Computed values

The reaction Zr* + 4 F* + 2 Hacac(g) → Zr vacancy + ZrF2(acac)2(g) + 2 HF(g) at a top Zr atom (originally bonded to 6 F) on β-ZrF4(100) (1.54 nm² cell) was studied in r2SCAN+rVV10 (remark: this method missed its lab check on which materials etch), where its overall reaction energy per atom removed equals 3.02 eV.
Within optB88-vdW//rev-vdW-DF2, the reaction CH3OH* → CH2OH* + H* on Si-terminated NbSi2(10-12) (remark: not checked against measurements) is found to have a reaction energy (each species adsorbed separately) of -0.35 eV.
SiCl4 adsorbed on α-cristobalite SiO2(101) with 4.9 Si-H per nm² (intact molecule, surface coverage 0.61 nm^-2) was studied in RPBE-D3//r2SCAN+rVV10 (remark: not checked against measurements), where its adsorption energy (negative if bound) equals -0.32 eV.
the Ni⁺ + F⁻ ion-pair channel in gas-phase electron–NiF collisions was studied in r2SCAN-D4//ωB97X-D3(BJ) (remark: not checked against measurements; an electronic state is unsure), where its thermochemical threshold energy at 0 K equals 9.38 eV.
Within DFT (r2SCAN), an In atom (neighbours O at 2.04, 2.09, 2.31 and 2.37 Å; H at 1.70 Å; nearest metal Zn at 3.14 Å; 1.7 Å from the defect) at an O vacancy holding one H (charge -1; as H on metal; the missing O was bonded to 4 In; nearest metals In at 1.9 Å, In at 2.1 Å, In at 2.3 Å, In at 2.6 Å and Zn at 3.1 Å) in amorphous In-Zn oxide (In:Zn = 1:1) (remark: such values missed their lab check, which had only other elements; a learned potential made the glass; it may ionize in a larger cell; metals trap two of the electrons, and in HSE06 such forms are almost never as stable as charge +1) is found to have a quadrupole coupling C_Q of ¹¹⁵In of -495 MHz and a field-gradient asymmetry η of 0.32.
Within ωB97M-V//ωB97X-D3(BJ), the gas-phase silylation Ru(CH3)Cp(CO)2 + SiH4 → Ru(SiH3)(CH3)(CO)2 + CpH (remark: not checked against measurements) is found to have a reaction enthalpy at 298 K of 184.0 kJ/mol, a Gibbs energy of reaction at 100 °C and 1 bar of 160.7 kJ/mol, a Gibbs energy of reaction at 200 °C and 1 bar of 154.4 kJ/mol, a Gibbs energy of reaction at 300 °C and 1 bar of 148.0 kJ/mol and a Gibbs energy of reaction at 400 °C and 1 bar of 141.6 kJ/mol.
An O atom (bonded to 1 In, 1 Ga and 1 Zn; 3.20 Å from the defect) at an O vacancy holding one H (charge +1; as H on metal; the missing O was bonded to 1 In, 1 Ga and 1 Zn; nearest metals Ga at 1.6 Å, In at 2.1 Å, Zn at 2.4 Å, Zn at 3.2 Å and Zn at 3.3 Å) in In-Ga-Zn oxide (amorphous, 1:1:2 metal atomic ratio) was studied in LAK on r2SCAN geometries (remark: such values missed their lab check; a learned potential made the glass), where its quadrupole coupling C_Q of ¹⁷O equals 4.94 MHz.
zb-GaN:Zn,Nb with Zn on 33.3% and Nb on 16.7% of cation sites (0 GPa, Ga24Zn16Nb8N48 quasirandom supercell, single configuration) was studied in r2SCAN+rVV10, where its mean Bader charge of Ga equals 1.64 e, its mean Bader charge of Nb equals 2.32 e, its mean Bader charge of Zn equals 1.11 e and its mean Bader charge of N equals -1.58 e.
a SrRuO3/t-BaTiO3 (P4mm)/SrRuO3 (001) junction with SrO-terminated electrodes at zero bias (short circuit) (17 cation planes thick, ending in TiO2, at -2.2% biaxial strain, cubic perovskite SrRuO3 strained to fit the film, abrupt single-domain model, at the interface that the polarization points toward) was studied in r2SCAN+rVV10 (remark: not checked against measurements), where its areal density of contacts from the film's Ti to the electrode's O equals 6.6 per nm², its shortest length of contacts from the film's Ti to the electrode's O equals 1.82 Å, its mean length of contacts from the film's Ti to the electrode's O equals 1.82 Å, its areal density of contacts from the film's O to the electrode's Sr equals 26.6 per nm², its shortest length of contacts from the film's O to the electrode's Sr equals 2.84 Å and its mean length of contacts from the film's O to the electrode's Sr equals 2.84 Å.
Within DFT (LDA), O-deficient, Al-doped monoclinic ZrO2 (P21/c), 6.25% of cation sites holding Al and 1.56% of O sites empty for charge neutrality (in-plane cell vectors of the polar phase's (001) plane scaled by +2% biaxial strain, own orientation of lowest energy, one special quasi-random Zr30Al2O63 cell) (remark: not checked against measurements) is found to have a mean static permittivity (at fixed strain) of 18.8, a static permittivity normal to the film (at fixed strain, with its long axis in the film's plane and its twofold axis in the film's plane) of 21.2, a mean optical permittivity of 5.14, a lowest principal static permittivity (at fixed strain) of 16.1, a middle principal static permittivity (at fixed strain) of 19.1 and a highest principal static permittivity (at fixed strain) of 21.3.
Within HSE06 + Boltzmann transport with a constant relaxation time, B2 ScCu (space group Pm-3m) (r2SCAN structure) (remark: the same calculation in r2SCAN missed its lab check on Hall coefficients for a constant mean free path) is found to have an ordinary weak-field Hall coefficient at 295 K (negative if electron-like) of 0.330 ×10⁻¹⁰ m³/C.
Within DFT (r2SCAN), ZnO (space group P63mc) (wurtzite structure, in tension along [0001], other stresses relaxed) is found to have a distance between the Zn-O neighbours that the load stretches most (at 0% tensile strain) of 1.982 Å, a distance between the Zn-O neighbours that the load stretches most (at 1% tensile strain) of 1.984 Å, a distance between the Zn-O neighbours that the load stretches most (at 2.5% tensile strain) of 1.989 Å, a distance between the Zn-O neighbours that the load stretches most (at 5% tensile strain) of 1.999 Å, a distance between the Zn-O neighbours that the load stretches most (at 7.5% tensile strain) of 2.016 Å and a distance between the Zn-O neighbours that the load stretches most (at 10% tensile strain) of 2.042 Å.
antipolar Pbca Hf0.5Zr0.5O2 with cation-site fractions of 6.25% W and 3.12% compensating vacancies (0 GPa, Zr15Hf14W2O64 quasirandom supercell, single configuration) was studied in r2SCAN+rVV10, where its effective coordination number of W equals 6.4, its mean bond length of W equals 1.974 Å, its effective coordination number of Hf equals 6.8, its mean bond length of Hf equals 2.131 Å, its effective coordination number of Zr equals 6.7 and its mean bond length of Zr equals 2.143 Å.
Within transition-state theory on rev-vdW-DF2//r2SCAN+rVV10, the reaction [CHO2]* + MoO2Cl2 → Cl* + [CHO2]MoO2Cl* at a full inhibitor layer of HCOOH (bound by HCOOH → CHO2* + ½ H2; 5.6 per nm²) on clean TiN (100) facet (in-plane cell area 1.78 nm², pressure of the gas 10 Pa) (remark: not checked against measurements; from a constrained structure, not a true saddle; in the adsorbed product the ligand only bridges to the surface; the constraint may raise the top; with estimated vibrations) is found to have a log10 of the reverse rate constant in s⁻¹ (400 °C) of 8.3.
gaseous AsH2Et (name: ethylarsine) was studied in ωB97M-V//ωB97X-D3(BJ), where its change in the cation's energy on relaxing from the neutral's geometry equals -0.58 eV.
Within r2SCAN + Landauer transport, the Σ41 (540)[001] symmetric tilt grain boundary in CsCl-type RhAl (remark: this method missed its lab check on pure metals' clean boundaries; a lower structure may exist) is found to have a specific resistance of 1.60 fΩ m², a mean electron reflection probability of 40.1 % and a Landauer conductance per area of 0.2506 ×10¹⁵ S/m².
An O atom (bonded to 1 Al at 1.77 Å and 2 Zn at 1.96 to 1.97 Å; 0.6 Å into the ZnO from the interface) in a stack of a-Al2O3/ZnO(11-20) was studied in r2SCAN ΔSCF on HSE06 geometries (remark: atoms' shifts narrowly missed their lab check; one small model of the interface), where its core-level O 1s binding-energy shift (relative to the mean line inside the ZnO) equals 0.00 eV.
Within DD-PBE0 on HSE06 geometries, arsenic incorporated on the nitrogen sublattice in GaN (charge +1, spin 1/2, about C1 symmetry, nucleus: Ga with 4 N at 1.96 to 1.97 Å, 3.27 Å from the atom with the most spin) (remark: the sign means little, as η is near 1) is found to have a quadrupole coupling eQVzz/h of ⁶⁹Ga of -3.76 MHz.
the Pd(001)/P4mm-KNbO3(001)/Pd(001) junction in short circuit (17 cation planes thick, ending in NbO2, fcc Pd strained to fit the film, abrupt single-domain model) was studied in LDA on r2SCAN+rVV10 geometries (remark: the same calculation in HSE06 missed its lab check; sensitive to the k-mesh; carriers spilled into the film in r2SCAN+rVV10, so barriers and fields reflect a pinned band edge, not the interface), where its electron barrier (interface that the polarization points away from) equals -0.12 eV, its electron barrier (interface that the polarization points toward) equals -0.45 eV, its hole barrier (interface that the polarization points away from) equals 1.64 eV and its hole barrier (interface that the polarization points toward) equals 1.97 eV.
the reaction [Sn(OH)4(H2O)2] + H4SiO4 ⇌ [Sn(H3SiO4)(OH)3(H2O)2] + H2O in aqueous solution (ligand, in any protonation state: silicate) was studied in DLPNO-CCSD(T)/CBS//B3LYP-D4 plus ωB97M-V/SMD solvation with no outer waters (remark: not checked against measurements, and ωB97M-V/SMD's mean absolute error on binding constants is 8.1 log units), where its log10 of the equilibrium constant at 25 °C equals 1.8.
Within rev-vdW-DF2, Rh(CH2CHCH2)(CO)2* → Rh(CH2CHCH2)(CO)* + CO* on Rh(211) is found to have a Rh-C distance in the transition state (breaking bond) of 2.36 Å, a magnitude of the transition state's imaginary frequency (rigid slab) of 129 cm-1, a net Bader charge on the adsorbate in the transition state of -0.38 e and a zero-point correction to the forward barrier of -0.03 eV.
Within r2SCAN+rVV10, a free-standing (111) film of 5 cation layers cut from polar orthorhombic (Pca21) Hf0.5Zr0.5O2 (polar axis c, Hf and Zr in alternate planes, with 5 H2O taken up on each face per 45 Å² cell) (remark: not checked against measurements) is found to have a polar displacement in the film's middle as a share of the bulk's (along the bulk's direction) of 75 %, a polar displacement of the cations relative to the anions in the film's middle (in-plane magnitude) of 0.219 Å and a polar displacement of the cations relative to the anions in the film's middle (toward the positive face) of 0.062 Å.
Within ωB97X-D3(BJ), gaseous VH3⁺ (quartet, rearranged, cation of: vanadium trihydride) is found to have a shortest V-H distance of 1.629 Å.
A surface O atom (bonded to Ga, and to Ta of the adsorbate; 1.0 Å below the adsorbate-free surface's top heavy atom) beside reacted TaCl5 (split into Cl4Ta (on In and O) and Cl (on Ga)) on amorphous InGaZnO4 with 6.9 OH per nm² (coverage 0.86 per nm²) was studied in r2SCAN+rVV10 (remark: one small patch, and a learned potential made the glass; the surface is metastable, as it has a lower form; other products may be lower), where its bond length O-Ga equals 1.90 Å and its bond length O-Ta (to the adsorbate) equals 1.86 Å.